* O-vacancy defect near the interface of an amorphous SiO2 film on amorphous InGaZnO4, 3.3 Å into the amorphous InGaZnO4 from interface 1: HSE06 hybrid DFT (remark: one site in one model; one charge is only metastable; the glass itself may hold the carrier; includes a wider rearrangement of the stack; this method missed its lab check) ε(+1/0) − E_VBM, a-InGaZnO4 2.67 eV